NaReN2 [R3m] was studied in r²SCAN, where its magnetization M equals 0.00 μB per atom.

Within r²SCAN, CsBS2 [R-3c] is found to have a magnetization M of 0.00 μB per atom.

Within r²SCAN, LiN [P4/mbm] is found to have a magnetization M of 0.00 μB per atom.

CaOs2Si2 [I4/mmm] was studied in r2SCAN+rVV10, where its magnetization M equals 0.00 μB per atom.

MgSe2O5 [Pbcn] was studied in HSE, where its magnetization M equals 0.00 μB per atom.

Within r²SCAN, Li2Ra2MoO6 [R-3m] is found to have a magnetization M of 0.00 μB per atom.

Within GGA-PBE, TlHgTaS4 [I-4] is found to have a magnetization M of 0.00 μB per atom.

Li6O(PO4)Cl [F-43m] was studied in r2SCAN+rVV10, where its magnetization M equals 0.00 μB per atom.

Be7SiN6 [Cm] was studied in r²SCAN, where its magnetization M equals 0.00 μB per atom.

ZrSeS [P3m1] was studied in HSE06+D3, where its magnetization M equals 0.00 μB per atom.

Within r²SCAN, K2Na3(CN2)2(N3) [C2/m] is found to have a magnetization M of 0.00 μB per atom.

Tl2Bi2TeSe3 [R3m] was studied in r²SCAN, where its magnetization M equals 0.00 μB per atom.

xenotime YPO4 [I4_1/amd] was studied in HSE, where its magnetization M equals 0.00 μB per atom.

LuAc2GaO6 [Fm-3m] was studied in r²SCAN, where its magnetization M equals 0.00 μB per atom.

Li2LuGa [Fm-3m] was studied in r²SCAN, where its magnetization M equals 0.00 μB per atom.

Al3PS3 [Cm] was studied in optB86b-vdW, where its magnetization M equals 0.00 μB per atom.